DFT results

formula & case & method & remark & log₁₀ of the reaction probability per gas-surface collision at 300 °C, without blocking by the layer \\
\hline
chd* → cyclo[CH$_2$CHCHCHCHCH]* + H* on Mo(110) at a C$_6$H$_6$ precoverage of 1.7 nm⁻² & 1.75 nm² cell, chd: 1,3-cyclohexadiene & harmonic transition-state theory on optB88-vdW//rev-vdW-DF2 & the same calculation in rev-vdW-DF2 missed its lab check on clean surfaces' barriers; any barrier to entering the layer is left out; may be too fast, as any rise to the separated fragments isn't counted & 0.0 \\